{"compound": "germanium", "system": "Hᵢ-Bi_Ge complex, exp. lattice, q = 0, C3v", "method": "RPBE", "remark": "the cell may be too small", "defect bond length d_H-Ge from a single-k-point calculation in the 64-site supercell [angstrom]": 1.596}